DFT results

## YZn2SbO6 (R3)
hybrid DFT (HSE06) results
energy of formation: -2.01 eV/atom

## YSeS (P4/nmm)
DFT-PBEsol results
energy of formation: -1.75 eV/atom

## NaCaBO3 (C2/m)
DFT (r2SCAN) results
energy of formation: -2.73 eV/atom

## shandite-type Pd3Tl2S2
DFT (r2SCAN) results
energy of formation: -0.42 eV/atom